DFT results

The reaction Ge2H6(g) → GeH3* + GeH3* (dissociative adsorption; the two halves go to facing atoms of two dimer rows) at whichever two nearby dimer atoms give the lowest path (bare Ge and bare Ge) on clean Si(001)-(2×1) with the top three layers replaced by Ge (2.36 nm² simulation cell) was studied in r2SCAN+rVV10, where its Ge-Ge distance at the transition state (a bond that the reaction forms, shorter of two) equals 2.72 Å, its Ge-Ge distance at the transition state (a bond that the reaction forms, longer of two) equals 2.91 Å, its d(Ge–Ge) at the TS (bond cleaved) equals 2.68 angstrom and its ν_i(TS), lower bound equals 112 1/cm.

Within r2SCAN+rVV10, the reaction GeH2(g) + H* → GeH3* (insertion in a surface bond) at a surface Ge atom on Ge(111) surface covered with adsorbed hydrogen (1.25 nm² simulation cell) is found to have a d(Ge–Ge) at the TS (bond formed) of 2.52 angstrom, a d(Ge–H) at the TS (bond formed) of 1.72 angstrom, a transition-state interatomic distance of the Ge–H bond broken in the reaction of 1.88 angstrom and a ν_i(TS), lower bound of 279 1/cm.